Computed values

1. amorphous InGaZnO4 of low density (5.24 g/cm³), O atom (bonded to 3 In; 3.61 Å from the defect) at interstitial H (charge -1; as a hydroxyl; nearest metals Zn at 2.4 Å, In at 2.7 Å, Zn at 2.8 Å, In at 2.9 Å and In at 2.9 Å): LAK on r²SCAN geometries (remark: such values missed their lab check; a learned potential made the glass; it may ionize in a larger cell; metals trap two of the electrons, and in HSE06 such forms are almost never as stable as charge +1) C_Q(¹⁷O) 5.69 MHz
2. hafnia (P2_1/c), baddeleyite structure, axes a < b < c, β = 100°, in uniaxial strain normal to (100), lateral lattice held: RPBE (remark: not checked against measurements; in r2SCAN an instability sets in before the peak; the crystal gives way abruptly) ideal strength under uniaxial strain (first maximum of the true stress) 21.2 GPa, engineering strain corresponding to the ideal tensile strength 7.9 %
3. the gas-phase dissociative ionization e⁻ + CH2NH2 → NH2CH + H⁺ + 2 e⁻, parent molecule: aminomethyl radical: CCSD(T)//ωB97X-D3(BJ) (remark: not checked against measurements) thermochemical threshold E_th(0 K) 16.69 eV
4. the gas-phase dissociative electron attachment e⁻ + AlEtCl → AlCl⁻ + C2H5: ωB97M-V//ωB97X-D3(BJ) (remark: not checked against measurements) thermochemical threshold E_th(0 K) 1.08 eV
5. Re7B3 (P6_3mc), r2SCAN structure: PBEsol + Boltzmann transport with a constant relaxation time (remark: the same calculation in r2SCAN missed its lab check on Hall coefficients for a constant mean free path; a component's sign depends on the scattering that is assumed) ordinary R_H (B ∥ a, B → 0, 295 K) -0.016 ×10⁻¹⁰ m³/C, low-field ordinary R_H (295 K, H ∥ c) -4.31 ×10⁻¹⁰ m³/C, orientation-averaged normal Hall coefficient at 295 K (low field, negative for n-type conduction) -1.45 ×10⁻¹⁰ m³/C
6. amorphous Al2O3 with 7.2 OH per nm², tricarbonyl(trimethylenemethane)ruthenium adsorbed on a full inhibitor layer of bis(dimethylamino)dimethylsilane (bound by SiMe2(NMe2)2 + H* → SiC4H12N* + C2H7N; 1.8 per nm²), 1.11 nm² cell: rev-vdW-DF2//r²SCAN+rVV10 (remark: not checked against measurements; one patch of a glass that a learned potential made; the slab has a lower form) adsorption energy for molecular (undissociated) adsorption, negative if favourable -0.49 eV
7. gas-phase dissociative electron attachment e⁻ + SiEtF → SiEt⁻ + F: PBE0-D3(BJ)//ωB97X-D3(BJ) (remark: not checked against measurements) thermochemical threshold E_th(0 K) 5.13 eV
8. iridium monosilicide (Pnma), native iridium interstitial (Ir_i): RPBE + transition-state theory with r²SCAN vibrations (remark: the same calculation in r2SCAN missed its lab check on diffusion in compounds; the perfect crystal would probably distort at 0 K; a lower path may exist; the crystal distorts easily, so it may depend on the cell) log10 of the defect diffusion coefficient along the a axis in cm²/s at 300 °C -18.6
9. the gas-phase reaction PCl2(OEt) → PCl2 + OEt: a collision-limit estimate on r²SCAN-D4//PBE0-D3(BJ) (remark: not checked against measurements) upper-limit estimate of log10(k_∞ / s⁻¹) at T = 200 °C -17.3, upper-limit estimate of log10(k_∞ / s⁻¹) at T = 300 °C -10.8, upper-limit estimate of log10(k_∞ / s⁻¹) at T = 400 °C -6.2
10. bare (0001)-oriented cobalt surface, ordered monolayer of the alkyne C14H26 (R-C≡CH → RCC* + ½ H2, R = dodecyl), 3.81 molecules per nm², 1 per cell: BEEF-vdW on rev-vdW-DF2 geometries (remark: not checked against measurements) SAM formation energy per molecule vs the unfunctionalized surface and gas-phase precursor (negative if exothermic) -2.04 eV, work function of the bare surface 5.14 eV
11. Ta(NH2)Cl3 adsorbate on an ε-TaN(10-11) slab with N termination: rev-vdW-DF2 (remark: some starts fell apart, so it may be short-lived) d_max(N-H) within the adsorbate 1.03 Å
12. In-doped layered hexagonal AlN (8.33% of cation sites, layers held flat), clamped to the wurtzite phase's (0001) plane at -2% biaxial strain, one quasi-random Al44In4N48 cell: HSE06 on r²SCAN+rVV10 geometries (remark: not checked against measurements) highest occupied eigenvalue with the wurtzite film's set to zero (anion alignment) 1.28 eV, conduction band minimum relative to that of the wurtzite film, aligned at the anions 0.61 eV